Simulation summary

Q: What does r²SCAN+D3(BJ) give for Ag3Cu3SnSb (Pmm2) (remark: doubtful: it includes the strain energy of another functional's geometry)?
A: The ΔE_f is 0.12 eV per atom.

Task: estimate the r2SCAN meta-GGA result for CoPtGeSi (Pmn2_1) (remark: doubtful: it includes the strain energy of another functional's geometry).
Answer: ΔE_f -0.43 eV per atom